HSE06 gives V_As defect in the interface region of HfO2 on GaAs(110) (7.1 Å into the GaAs from interface 1, the upper (110) face of GaAs against HfO2, at a site bonded to 4 Ga) (remark: one site in one model; a metastable level; this method missed its lab check) a vertical charge transition level above the GaAs VBM (charge +3 → +2) of 0.47 eV, a structural relaxation energy after vertical charging, q = +3 to q = +2 of 0.39 eV, a vertical charge transition level above the GaAs VBM (charge +2 → +3) of -0.38 eV, a structural relaxation energy after vertical charging, q = +2 to q = +3 of 0.46 eV and a mass-weighted displacement ΔQ between charge states +3 and +2 of 5.0 amu^½ Å.